Task: estimate the DFT-PBEsol result for Mo substituting for Ge in Ni2Ge (P63/mmc) (8.33% Mo).
Answer: density of states within about 0.4 eV of the Fermi energy 0.616 states/eV per atom

Task: estimate the DFT-HSE06 result for the (100) facet of SnInMg2Sr (I4mm, No. 107) (7.0 Å slab).
Answer: work function φ 3.53 eV

Task: estimate the DFT (LDA) result for WYO4 (C2/c, No. 15) (remark: doubtful: it includes the strain energy of another functional's geometry).
Answer: ΔHf -3.16 eV/atom

Task: estimate the DFT-PBEsol result for a neutral Ag antisite on the Zn site (Ag_{Zn}) in AlZn2Ag9 (P4/mmm, No. 123) (24-atom supercell).
Answer: density of states within about 0.4 eV of the Fermi energy 0.279 states/eV per atom

Q: What does r²SCAN+D3(BJ)-ATM+SOC give for a neutral Se interstitial (Se_{i}) in La3CaSe4 (Cmmm, No. 65) (32-atom supercell)?
A: The density of states within about 0.4 eV of the Fermi energy is 0.433 states/eV per atom.

Task: estimate the PBEsol+DMFT result for V2Gd5O12 (C2, No. 5).
Answer: largest local d moment surviving at long times in the paramagnet 0.845 Bohr magnetons and highest instantaneous on-site magnetic moment of the d electrons 1.577 Bohr magnetons

Q: What does PET-OMAD-S+D3(BJ) (machine-learned potential) give for Mg3CdSeTe3 (Amm2)?
A: The ΔHf is -0.70 eV/atom.

Task: estimate the DFT-PBEsol result for In4AuAg5Sb4 (P-1, No. 2) (remark: doubtful: a label or description may not fit the structure that was computed).
Answer: energy of mixing ΔE_mix (reference states: Au3In2Sb2 and Ag3In2Sb2, both in space group C2/m) -2.085 meV per atom

Q: What does DFT (LDA) give for Y6As2PS3 (P-1, No. 2)?
A: The density of states within about 0.4 eV of the Fermi energy is 0.324 states/eV per atom.

Q: What does DFT-r2SCAN give for the (100) facet of In4GeS3 (I4/mmm, No. 139) (11.2 Å slab)?
A: The mean nearest-neighbour distance is 2.744 angstrom, the film thickness (nucleus to nucleus) is 8.780 angstrom and the minimum distance between any two atoms is 2.729 angstrom.

Q: What does DFT-r2SCAN give for the (010) facet of Bi2AgSe3Cl (P21/m, No. 11) (4.1 Å slab)?
A: The ionization energy is 5.58 eV.

Experiment gives Al0.4Ga0.6Sb (alloy, F-43m) a band gap of 1.16 eV (300 K, cast ingot, p-type 8.6e17 to 2.8e18 cm-3, optical).
Q: What does DFT-r2SCAN give for the (100) facet of Al2Ga3Sb5 (C2, No. 5) (4.8 Å slab) (remark: doubtful: the gap is so narrow that the bands may be crossed or inverted)?
A: The computed band gap is 0.09 eV.

Q: What does DFT-HSE06 give for a neutral Ta antisite on the Mo site (Ta_{Mo}) in a sheet of MoTaSe4 (36-atom host supercell, chemical potentials taken from the elemental phases) (remark: doubtful: it includes the strain energy of another functional's geometry)?
A: The ΔEf is -1.09 eV.

Q: What does r²SCAN+D3(BJ) give for a sheet of AuInTe2 (Pccm) (1 layer)?
A: The computed band gap is 1.93 eV.

Q: What does rev-vdW-DF2 give for a neutral missing Rh atom (v_{Rh}) (5-fold site) in AlRh3La2Si4 (P-4m2, No. 115) (30-atom supercell)?
A: The density of states within about 0.4 eV of the Fermi energy is 0.513 states/eV per atom.

Task: estimate the DFT-HSE06 result for the (010) facet of InBi2S4I (C2/m, No. 12) (5.9 Å slab).
Answer: CBM depth below vacuum 4.02 eV